First-principles data

When a free-standing 2D crystal of YOI (P4/nmm) (2 layers) is calculated with HSE06@PBE, the E_vac − E_VBM is 6.85 eV.

We ran RPBE on bcc Tl(111) (16.1 Å film) and found that its work function is 3.34 eV. In the lab, Tl (β, Im-3m) shows a work function of 3.78 eV (polycrystal, 533 K, photoemission).

We ran PBEsol on the (100) surface of Ca2CuO2Cl2 (I4/mmm) (5.7 Å film) and found that its average nearest-neighbour interatomic distance is 2.279 Å, its film thickness measured between the outermost atomic centers is 3.991 Å and its minimum nearest-neighbour distance is 1.901 Å.

We ran PBE on MnP-type CrP(100) (Pnma) (10.7 Å film) (remark: doubtful) and found that its net spin moment is 0.01 μB per atom.

When the (0001) surface of WSiGe (P3212) (6.7 Å film) is calculated with LDA (remark: doubtful: it includes the strain energy of another functional's geometry), the surface energy is 1.99 J/m^2.

We ran revPBE on Pd(110) (4.2 Å film) and found that its calculated band gap is 0.00 eV. Experimentally, bulk Pd (Fm-3m) has a band gap of 0 eV (a metal, no gap).

When Pb3S2Se(11-20) (P-3m1) (6.4 Å film) is calculated with PBE, the average nearest-neighbour interatomic distance is 2.849 Å, the film thickness measured between the outermost atomic centers is 4.294 Å and the minimum nearest-neighbour distance is 2.763 Å.

We ran PBEsol on ordered Mg0.5Hg0.5Se0.5Te0.5(11-20) (R3m) (8.9 Å film) and found that its calculated smallest valence-to-conduction band gap at the same k-point is 1.266 eV.

We ran r2SCAN on SnSi3C2Ge2 (P3m1) (remark: doubtful) and found that its DOS near E_F (about ±0.4 eV) is 0.093 states/eV per atom.

When monoclinic NaOH(010) (6.8 Å film) is calculated with r2SCAN, the E_vac − E_VBM is 4.40 eV.

When KAgBr2(10-10) (P-3m1) (14.7 Å film) is calculated with r2SCAN, the electron affinity (EA) is 3.05 eV.

We ran PET-OMat-S (machine-learned potential) on neutral antisite aluminum on the germanium sublattice (AlGe) in SrAlGe (P-6m2) (24-atom cell, from the pure elements) and found that its defect formation enthalpy ΔH_f is 0.60 eV.